Computed values

Calculations on the reaction O-SnCl3* + H2O → O-SnCl2(OH)* + HCl (co-reactant's ligand exchange; following O-H* + SnCl4 → O-SnCl3* + HCl; the grafted Sn is bonded to one O of the surface) on α-cristobalite SiO2(101) with a single-silanol surface concentration of 4.9 × 10¹⁴ cm⁻² (1.63 nm² cell) with transition-state theory on HSE06-D3(BJ)//r²SCAN+rVV10 with a CCSD(T) cluster correction (remark: r2SCAN+rVV10 missed its lab check on barriers; the products lie above the transition state) yield a log10 of the reaction rate per free site (s⁻¹) from the gas phase at 1 Torr and 200 °C of 1.4, a log10 of the reaction rate per free site (s⁻¹) from the gas phase at 1 Torr and 300 °C of 1.4, a log10 of the reaction rate per free site (s⁻¹) from the gas phase at 1 Torr and 400 °C of 1.4, a lg(k/s⁻¹) for passage over the barrier from the adsorbed state at 100 °C of -0.1, a lg(k/s⁻¹) for passage over the barrier from the adsorbed state at 200 °C of 2.5 and a lg(k/s⁻¹) for passage over the barrier from the adsorbed state at 300 °C of 4.2.

Calculations on the reaction GeH3CH3(g) → GeH2CH3* + H* (dissociative adsorption) at neighbouring atoms of two dimers in one row (bare Ge and bare Ge) on clean Ge(001) 2×1 (2.56 nm² cell) with transition-state theory on RPBE//r²SCAN+rVV10 (remark: r2SCAN+rVV10 missed its lab check on barriers) yield a log10 of the reaction rate per free site in s⁻¹ from the gas at 1 Torr and 300 °C of -4.4, a log10 of the reaction rate per free site in s⁻¹ from the gas at 1 Torr and 400 °C of -3.4 and a log10 of the reaction rate per free site in s⁻¹ from the gas at 1 Torr and 500 °C of -2.7.

Calculations on the reaction PCl3(g) → PCl2* + Cl* (dissociative adsorption; PCl2 goes to the Si adatom and Cl to the Si rest atom) at an adatom and the nearest rest atom (bare Si and bare Si) on clean Si(111)-2×2 with adatoms (1.54 nm² cell) with transition-state theory on HSE06-D3(BJ)//r²SCAN+rVV10 (remark: r2SCAN+rVV10 missed its lab check on barriers) yield a log10 of the reaction rate per free site in s⁻¹ from the gas at 1 Torr and 400 °C of 3.8, a log10 of the reaction rate per free site in s⁻¹ from the gas at 1 Torr and 600 °C of 3.3, a log10 of the reaction rate per free site in s⁻¹ from the gas at 1 Torr and 800 °C of 2.9, a log10 of the reaction rate per free site in s⁻¹ from the gas at 1 Torr and 1000 °C of 2.7, a common logarithm of the rate constant in s⁻¹ for the adsorbed reactant to cross the barrier at 400 °C of 9.5 and a common logarithm of the rate constant in s⁻¹ for the adsorbed reactant to cross the barrier at 600 °C of 10.0.